Simulation summary

crystal, symmetry, method, average volume per atom [A^3/atom]
Fr3GaF6, Fm-3m, r2SCAN meta-GGA, 21.9